DFT results

Q: What does the study of a defect (r2SCAN+rVV10, against HSE06's band edges) give for As on Se's site in BiW2Se4Br3 (space group P312)?
A: The defect's formation energy in mid-gap, under the growth that favours it is 0.42 eV.

Q: What does r2SCAN give for CsKPd (space group Pnma)?
A: The density is 3.93 g/cm³, the energy above competing phases is 79 meV/atom and the cohesive energy is 1.83 eV/atom.

Q: What does r2SCAN give for Li5Ho6CuO12 (space group P21/m)?
A: The volume is 12.3 Å³ per atom.

Q: What does r2SCAN+rVV10 give for TaTe₂ (tantalum telluride) (space group P6̄2c) (remark: the magnetic order is undecided)?
A: The net moment is 0.00 μB per atom.

Q: What does r2SCAN+rVV10 give for SrCaNi₂B₂N₂ (space group P4/nmm)?
A: The bulk modulus is 129 GPa.

Q: What does r2SCAN+rVV10 give for BaB₂S (space group P4/mmm)?
A: The net moment is 0.00 μB per atom.

Q: What does r2SCAN give for MgNb₂O₆ (magnesium niobium oxide) (space group P3̄)?
A: The electronic permittivity by r2SCAN is 4.44.

Q: What does an estimate of Ce³⁺'s light (r2SCAN+U ΔSCF and a learned potential's force constants, scaled to measurement) give for Li₂SrCaGa₂N₄ (space group P2₁/c)?
A: The estimated energy of Ce³⁺'s 5d-4f emission is 1.98 eV.

Q: What does r2SCAN give for the (110) surface of chalcopyrite ZnGeP2 (space group I-42d)?
A: The surface energy is 0.89 J/m².

Q: What does HSE06 give for LiMn₁₁Ge₁₁O₃₃(CO₃) (space group P1) (remark: the magnetic order is undecided)?
A: The largest atomic moment is 4.22 μB, the magnetisation is 0.22 T and the lead of parallel spins over the best other order is -8 meV per magnetic atom.

Q: What does r2SCAN give for Li₃Ta₈Ir₈Al₃Sn₅ (space group Cm)?
A: The energy of formation is -0.66 eV per atom.

Task: estimate the r2SCAN result for MgZr₂N (magnesium zirconium nitride) (space group R3̄m).
Answer: shear modulus 42 GPa and Young's modulus 109 GPa

Task: estimate the r2SCAN+U result for Ti₂₄Ta₂O₅₃ (titanium tantalum oxide) (space group C2).
Answer: density 4.33 g/cm³ and energy above competing phases 34 meV/atom

In the lab, BeAl2O4 (orthorhombic, Pnma) shows a formation enthalpy of -2301.2 kJ/mol (298 K).
Task: estimate the r2SCAN result for BeAl₂O₄ (beryllium aluminum oxide) (space group Imma).
Answer: energy of formation -3.15 eV per atom

Task: estimate the r2SCAN result for intermetallic RhGaAl₂ (space group P6₃/mmc).
Answer: net moment 0.00 μB per atom

Q: What does r2SCAN+rVV10 give for KSbTe₂ (space group R3̄m)?
A: The shear modulus is 18 GPa and the Young's modulus is 46 GPa.